Re on the Ga site in monoclinic ZnGaInO₄ [P2/m, No. 10] (ordered cations, spin moment of 2 μB in the +2 charge state and 3 μB in the +1 charge state) was studied in HISS (remark: such values missed their lab check), where its Franck–Condon energy EFC in final charge state +2, from the ground-state geometry of initial charge state +1 equals 1.57 eV, its SHR in charge state +2, from the geometry of charge state +1 equals 48, its effective phonon energy ħΩ in charge state +2, along the +2/+1 configuration coordinate equals 30 meV, its effective phonon energy ħΩ in charge state +1, along the +2/+1 configuration coordinate equals 29 meV and its emission FWHM at 0 K for hole capture in charge state +1 equals 0.54 eV.